Computed values

Ga2AlP3 (Cm) by PBEsol+D3 => harmonic mean of the directional hole effective masses 0.304 m_0
C₆H₆AlIO₂ (No. 2), at 2 GPa by r2SCAN+D3(BJ) (remark: doubtful) => harmonic mean of the directional hole effective masses 2.535 m_0
ClF₆Li (No. 148) by r2SCAN => harmonic mean of the directional hole effective masses 4.639 m_0, median optical transition energy E_med 6.656 eV
C₁₀H₄Br₄N₂ (No. 9), at 6 GPa by rVV10 (remark: doubtful: the cell isn't fully relaxed) => harmonic mean of the directional hole effective masses 4.035 m_0
Cs₆NbTaTe₈ (No. 215) by HLE17 => harmonic mean of the directional hole effective masses 1.613 m_0
Ag₂GeS₂Te (No. 36) by PBEsol => harmonic mean of the directional hole effective masses 0.128 m_0
MgO₂Zn (No. 12), +1.5% biaxial strain in the (001) plane by PBEsol => harmonic mean of the directional hole effective masses 1.019 m_0, strain energy E_s 4.234 meV/atom, direction-averaged in-plane stress σ_ip (positive for tension) 4.899 GPa
CsB3S5 (P1), -1.5% uniaxial strain along [100] by PBEsol (remark: doubtful) => harmonic mean of the directional hole effective masses 1.808 m_0
C₇H₆P₂ (No. 4) by MS0 (remark: doubtful) => harmonic mean of the directional hole effective masses 3.774 m_0
C₁₁H₈BrN₃O (No. 2), at 1 GPa by r2SCAN+D3(BJ) (remark: doubtful) => harmonic mean of the directional hole effective masses 2.073 m_0
thiocarbamide (No. 113) by HSE12s (remark: doubtful) => harmonic mean of the directional hole effective masses 2.340 m_0
AgAlMg₂Se₄ (No. 121) by EV93 (remark: doubtful) => harmonic mean of the directional hole effective masses 1.930 m_0